First-principles data

When the reaction [C2H5O]* + Ru(EtCp)(dmpd) → dmpd* + [C2H5O]Ru(EtCp) (Ru(EtCp)(dmpd) = (2,4-dimethylpentadienyl)(ethylcyclopentadienyl)ruthenium) at a full inhibitor layer of ethanol (bound by EtOH → C2H5O* + ½ H2; 5.7 per nm²) on bare (0001) face of ruthenium (1.57 nm² surface unit cell) is calculated with optB88-vdW//r2SCAN+rVV10 (remark: not checked against measurements; a higher saddle may lie on the way; an inhibitor lifts off the surface, over an unknown barrier; from a constrained structure, not a true saddle), the transition-state energy (relative to the separated reactants) is 2.00 eV and the activation barrier (from the adsorbed state) is 2.77 eV. When the reaction Si-H* + Ru(tmm)(CO)3 → Si-Ru(CO)3(tmm·H)* (Ru(tmm)(CO)3 = tricarbonyl(trimethylenemethane)ruthenium) at a full inhibitor layer of butanethiol (bound by BuSH + NH2* → C4H9S* + NH3; 3.4 per nm²), less one molecule per cell, on 2×1 reconstruction of Si(100) with one NH2 and one H coadsorbed on each dimer and NH2 at the same end of every dimer in a row (1.18 nm² supercell, gas pressure 10 Pa) is calculated with transition-state theory on rev-vdW-DF2//r2SCAN+rVV10 (remark: not checked against measurements; its electronic state is in doubt; with estimated vibrations), the Arrhenius activation energy of the reaction from the adsorbed state (250 °C) is 1.61 eV, the log10 of the rate constant of the reaction from the adsorbed state in s⁻¹ (250 °C) is -3.2, the log10 of the reverse rate constant in s⁻¹ (250 °C) is 1.9 and the log10 of the forward rate per site in s⁻¹, ignoring the reverse reaction (250 °C) is -12.4.